First-principles data

monoclinic WPt3 (space group P2/m)
functional: r2SCAN
enthalpy of formation: -0.19 eV atom⁻¹

K6Li4Ba5Mg5H30 (space group P1)
functional: a fit to the RPA's screening (on r2SCAN's bands)
range-separation parameter μ: 1.19 Å⁻¹